First-principles data

At the HSE06 level, Zn_Ti in anatase titanium dioxide (μ_tot(q = +1) = 1 μB, μ_tot(q = 0) = 0 μB) (remark: the same atoms are lower as another defect; the host also self-traps holes; such energies were too low in their lab check) shows a vertical photoionization energy (hole release from charge +1) of 2.43 eV.
According to HSE06 on r2SCAN geometries, the recoil ejection of Si from the surface of bare Si(111), with adatoms and rest atoms (2×2) (out-of-plane outward kick to the highest-lying Si, surface bonds 4 Si-Si, 1.54 nm² cell, T 0 K) (remark: the same calculation in r2SCAN missed its lab check on differences between elements' cohesive energies) has a frozen-atom removal energy (to take neutral Si far away with every atom frozen) of 6.10 eV.